{"compound": "alpha-cristobalite SiO2 (101) surface carrying 4.9 × 10¹⁴ single silanols/cm²", "system": "band of the rock of CH3 bonded to N (mixed with the antisymmetric deformation of CH3 bonded to N; the highest in wavenumber of 3 such; one mode per cell) at the reacting site before the step O-Hf(C5H5)(NMe2)(OH)* + H2O → O-Hf(C5H5)(OH)2* + HNMe2 (earlier: HfCp(NMe2)3 binds at O-H and loses NMe2 as HNMe2, then H2O replaces the grafted group's NMe2 with OH, releasing HNMe2), cell area 1.6 nm²", "method": "DFT (PBEsol)", "remark": "not checked against measurements; rough, from few k-points", "infrared intensity per cell, sum of the two in-plane polarizations [km/mol]": 26}